- Pca2_1 Hf0.5Zr0.5O2 (011) slab in vacuum (8 cation layers), spontaneous polarization along c, Hf/Zr/Hf/Zr plane sequence, top and bottom surfaces each with 2 H2O added per 37 Å²: r2SCAN+rVV10 (remark: not checked against measurements; it may have no barrier to the lower form; only metastable) Δd_7,8/d_bulk (cation layers counted from the positive-polarization face) -8.4 %
- Pca2_1 HfO2 (011) slab in vacuum (12 cation layers), polar axis [001], no adsorbates: r2SCAN+rVV10 (remark: this method missed its lab check; it may have no barrier to the lower form; only metastable) Δd_7,8/d_bulk (cation layers counted from the positive-polarization face) -1.5 %, Δd_8,9/d_bulk (cation layers counted from the positive-polarization face) 4.1 %, Δd_9,10/d_bulk (cation layers counted from the positive-polarization face) -4.9 %, Δd_10,11/d_bulk (cation layers counted from the positive-polarization face) 10.7 %, Δd_11,12/d_bulk (cation layers counted from the positive-polarization face) -16.6 %
- Pca2_1 ZrO2 (101) slab in vacuum (8 cation layers), P ∥ c, 3 HF(ads) per face, 37 Å² cell: r2SCAN+rVV10 (remark: not checked against measurements; it may have no barrier to the lower form; only metastable) Δd_7,8/d_bulk (cation layers counted from the positive-polarization face) -0.9 %